Calculated properties

tetragonal (P42/nmc) HfO2 with Pb on 3.12% of the cation sites and compensating vacancies on 1.56% of the O sites (stress-free, one quasi-random Hf31PbO63 cell) was studied in r2SCAN (remark: not checked against measurements; the tetragonal cell is distorted, and is tetragonal only on average), where its calculated band gap (counting any defect levels) equals 4.2 eV. Within HSE06 on r2SCAN+rVV10 geometries, wurtzite AlN doped with 8.33% Sc on the cation sites ((0001)-oriented film at 0% biaxial strain, single Al44Sc4N48 special quasirandom structure) (remark: this method missed its lab check) is found to have a calculated band gap (counting any defect levels) of 5.5 eV. rutile TiO2 with 2 Al for Ti and 1 O vacancy in 16 formula units (lowest arrangement found, (101) film at -2% biaxial strain, space group P1) was studied in r2SCAN+rVV10 (remark: not checked against measurements; the rutile cell can't hold a distortion that may lower it; for one orientation of the dopants), where its calculated band gap equals 2.3 eV. polar orthorhombic (Pca21) Hf0.5Zr0.5O2 with C on 6.25% of the cation sites (fully relaxed, single Hf15Zr15C2O64 SQS) was studied in r2SCAN+rVV10 (remark: not checked against measurements), where its calculated band gap (counting any defect levels) equals 4.2 eV. Within HSE06, wurtzite Ga0.75Sc0.25N doped with 4.17% Y on the cation sites (fully relaxed, single Ga34Sc12Y2N48 SQS) (remark: this method missed its lab check) is found to have a calculated band gap (counting any defect levels) of 3.6 eV. Within HSE06 on r2SCAN+rVV10 geometries, Lu/Nb co-doped tetragonal HfO2 (P42/nmc) with 12.5% Lu and 12.5% Nb on the cation sites (fully relaxed, single Hf24Lu4Nb4O64 SQS) (remark: not checked against measurements) is found to have a calculated band gap (counting any defect levels) of 4.7 eV. o-HfO2 (Pca2₁, polar) (film orientation (101), biaxial strain ε = -3%) was studied in HSE06 on r2SCAN+rVV10 geometries (remark: not checked against measurements), where its calculated band gap equals 6.1 eV. wurtzite AlN doped with 16.7% Lu on the cation sites ((0001)-oriented film at +3% biaxial strain, single Al40Lu8N48 special quasirandom structure) was studied in LDA (remark: the same calculation in HSE06 missed its lab check), where its calculated band gap (counting any defect levels) equals 3.2 eV. Within r2SCAN+rVV10, antipolar orthorhombic (Pbca) Hf0.5Zr0.5O2 with La on 6.25% of the cation sites and compensating vacancies on 1.56% of the O sites (clamped to the polar phase's (001) plane at 0% biaxial strain, in its own lowest orientation, one quasi-random Hf15Zr15La2O63 cell) (remark: not checked against measurements) is found to have a calculated band gap (counting any defect levels) of 4.1 eV. Within HSE06 on r2SCAN+rVV10 geometries, polar orthorhombic (Pca21) ZrO2 with Ti on 6.25% of the cation sites ((111) film at -2% biaxial strain, one quasi-random Zr30Ti2O64 cell, uniform polarization reversal with oxygen crossing the cation planes, through Pbcm) is found to have a calculated band gap (at the transition state) of 4.8 eV. Within LDA, a 5-layer stack of WS2 in AbA CaC AbA BcB CaC stacking (stacking order: bottom → top, anions: uppercase) (remark: not checked against measurements) is found to have a calculated band gap of 0.9 eV. layered hexagonal (held flat) AlN with Sc on 41.7% of the cation sites (clamped to the wurtzite phase's (0001) plane at +3% biaxial strain, one quasi-random Al28Sc20N48 cell) was studied in HSE06 on r2SCAN+rVV10 geometries (remark: this method missed its lab check), where its calculated band gap (counting any defect levels) equals 2.4 eV. wz-Al0.75Sc0.25N with Ge and compensating vacancies on 12.5% and 4.17% of the cation lattice sites, respectively (fully relaxed, single Al28Sc12Ge6N48 SQS) was studied in HSE06 (remark: this method missed its lab check), where its calculated band gap (counting any defect levels) equals 3.7 eV. monoclinic (P21/c) Hf0.5Zr0.5O2 with Lu on 6.25% of the cation sites and compensating vacancies on 1.56% of the O sites (clamped to the polar phase's (001) plane at +2% biaxial strain, in its own lowest orientation, one quasi-random Hf15Zr15Lu2O63 cell) was studied in PBEsol (remark: not checked against measurements), where its calculated band gap (counting any defect levels) equals 3.4 eV. Within DD-PBE0 on r2SCAN+rVV10 geometries, a coherent rutile TiO2/SnO2 multilayer with periodic (100) stacking (1 and 1 cation planes in turn, stress-free, space group Cmm2) (remark: not checked against measurements) is found to have a calculated band gap of 3.6 eV. monoclinic (P21/c) ZrO2 with Y on 12.5% of the cation sites and compensating vacancies on 3.12% of the O sites, with the dopants clustered on neighbouring sites (stress-free, Zr28Y4O62 cell) was studied in r2SCAN (remark: not checked against measurements), where its calculated band gap (counting any defect levels) equals 4.1 eV. Within HSE06 on r2SCAN+rVV10 geometries, 4-layer MoS2 with AbA CaC AbA BaB stacking (stacking order: bottom → top, anions: uppercase) (remark: not checked against measurements) is found to have a calculated band gap of 1.5 eV. polar orthorhombic Hf0.25Zr0.75O2 (space group 29) with cation-site Ca at 3.12% and compensating O vacancies on 1.56% of the O sublattice (fully relaxed, single Zr24Hf7CaO63 SQS) was studied in LDA (remark: not checked against measurements), where its calculated band gap (counting any defect levels) equals 3.5 eV. Within HSE06 on r2SCAN+rVV10 geometries, polar orthorhombic (Pca21) HfO2 with Sn on 6.25% of the cation sites ((111)-oriented film at +2% biaxial strain, single Hf30Sn2O64 special quasirandom structure) (remark: not checked against measurements) is found to have a calculated band gap (counting any defect levels) of 5.6 eV. Within HSE06 on r2SCAN+rVV10 geometries, (La, Ta) co-doped TiO2 in the α-PbO2 structure (1 La and 1 Ta on Ti sites per 8 f.u.) (relaxed to zero stress, lowest-energy configuration sampled, SG C2) (remark: not checked against measurements; the α-PbO2-type cell is partly reconstructed; the α-PbO2-type cell's phonons weren't tested) is found to have a calculated band gap of 4.1 eV. Within HSE06 on r2SCAN+rVV10 geometries, wurtzite GaN doped with 8.33% B on the cation sites (stress-free, one Ga44B4N48 SQS, homogeneous ferroelectric reversal along the path through the layered-hexagonal nonpolar reference) is found to have a calculated band gap (at the transition state) of 3.2 eV. Within LDA, Mg-doped antipolar orthorhombic Pbca HfO2 with 3.12% Mg on the cation sites and 1.56% charge-compensating O vacancies on the O sites (fully relaxed, single Hf31MgO63 SQS) (remark: not checked against measurements) is found to have a calculated band gap (counting any defect levels) of 3.8 eV. Within HSE06, cation-anion co-doped m-HfO2 (P21/c), Sc on 3.12% of cation sites, F on 1.56% of anion sites (fully relaxed, single Hf31ScO63F SQS) (remark: not checked against measurements) is found to have a calculated band gap (counting any defect levels) of 5.7 eV. Within r2SCAN, 50 cat.% Zr-doped HfO2 in the antipolar o-phase (Pbca) with the dopant atoms progressively filling adjoining cation layers perpendicular to the b direction of the ferroelectric cell (no external stress, supercell composition Hf16Zr16O64) is found to have a calculated band gap (counting any defect levels) of 4.5 eV.